- Ru2TiP3 (space group P21/c), NM calculation: r2SCAN+rVV10 average volume per atom 14 Å3/atom
- GaBiBa2O6 (space group Fm-3m), (210) surface plane: r²SCAN surface energy 1.0 J m⁻²
- Zr2Te5 (space group Pmma): r2SCAN+rVV10 enthalpy of formation -0.8 eV atom⁻¹
- InNiGe (space group C2/m): r²SCAN average volume per atom 18 Å3/atom